Computed values

Task: estimate the HISS + transition-state theory with r2SCAN prefactors result for hydrogen interstitial in low-density a-InGaZnO₄ with a density of 5.53 g cm⁻³ (number of atoms: 168, sample index: 7) (remark: a learned potential made the glass; the activation energy is too high, to judge by measurements).
Answer: log₁₀(D / cm² s⁻¹) at 100 °C for E_F = E_CBM, including trapping at q = -1 -19.3, log₁₀(D / cm² s⁻¹) at 200 °C for E_F = E_CBM, including trapping at q = -1 -15.5, log₁₀(D / cm² s⁻¹) at 300 °C for E_F = E_CBM, including trapping at q = -1 -13.0 and log₁₀(D / cm² s⁻¹) at 400 °C for E_F = E_CBM, including trapping at q = -1 -11.3